Calculated properties

[HSE06-D3(BJ)//r2SCAN+rVV10 with a ωB97M-V cluster correction] (0001) surface of β-Si3N4 covered with NH2 (6.0 nm⁻²) and NH (6.0 nm⁻²), reaction N-SiI3* + NH3 → N-SiI2(NH2)* + HI (co-reactant's ligand exchange; following N-H* + SiI4 → N-SiI3* + HI; the grafted Si is bonded to one NH of the surface), 1.50 nm² supercell (remark: not checked against measurements): adsorption energy E_ads of the reactant (negative = exothermic) = -0.41 eV, reaction energy from separated reactants to separated products = 0.16 eV, pre-desorption reaction energy E_rxn (vs. separated reactants) = -0.18 eV, gaseous product desorption energy = 0.34 eV
[PBEsol] one Zn adatom at the triangular-microfaceted B step of the Rh(111) surface (remark: the same calculation in r2SCAN+rVV10 missed its lab check on metal adatoms): Ead at the lower side of the step edge (isolated-atom reference, negative = stable) = -2.707 eV